Computed values

crystal  symmetry  functional  result
Mg2Rh4AlSi  P4/mmm  r²SCAN  Rh 4d partial density of states at the Fermi level per eV per Rh atom 0.24; Al 3p partial density of states at the Fermi level per eV per Al atom 0.11; Si 3p partial density of states at the Fermi level per eV per Si atom 0.13
Y2RhIrSi2  Pmc2_1  r²SCAN  Y 4d partial density of states at the Fermi level per eV per Y atom 0.40; Rh 4d partial density of states at the Fermi level per eV per Rh atom 0.33; Ir 5d partial density of states at the Fermi level per eV per Ir atom 0.30; Si 3p partial density of states at the Fermi level per eV per Si atom 0.25
Au4GaSnSb2  I4/mmm  r²SCAN  Sb 5p partial density of states at the Fermi level per eV per Sb atom 0.58
Zr2NbGa  P4/mmm  r²SCAN  Zr 4d partial density of states at the Fermi level per eV per Zr atom 0.75; Nb 4d partial density of states at the Fermi level per eV per Nb atom 1.09; Ga 4s partial density of states at the Fermi level per eV per Ga atom 0.017; Ga 4p partial density of states at the Fermi level per eV per Ga atom 0.33